We ran an optimally tuned hybrid (PBE-based) on silicon carbide (Pbca) and found that its calculated band gap indirectness (E_dir − E_g) from the optimally tuned hybrid is 0.39 eV, its tuned fraction of short-range exact exchange is 25.1 % and its spread of the WF selected for tuning is 2.00 Å².